formula, space group, functional, result
LaRh4Sn intermetallic, No. 216, DFT-r2SCAN, main component V_zz of the EFG tensor at La 0.00 ×10²¹ V/m²; main component V_zz of the EFG tensor at Rh -1.81 ×10²¹ V/m²; EFG asymmetry parameter η at the Rh site 0.00; main component V_zz of the EFG tensor at Sn 0.00 ×10²¹ V/m²
C11H14OS, P-1, r2SCAN+rVV10, ΔE_f -0.14 eV atom⁻¹